HSE06 ΔSCF on r²SCAN+rVV10 geometries gives a Cl atom (in Cl3H2MoO2; bonded to Mo; one of 3 alike) of the adsorbed product of the step O-MoOCl3* + H2O → O-MoCl3(OH)2* (earlier: MoOCl4 binds at O-H and loses Cl as HCl) on α-cristobalite SiO₂(101) with 4.9 Q³ silanols/nm² (adsorbate coverage of 0.61 per nm²) (remark: not checked against measurements; the product may have lower forms) a Cl 2p3/2 binding energy shift relative to Cl bonded to Mo in gas-phase MoOCl₄ of -1.00 eV.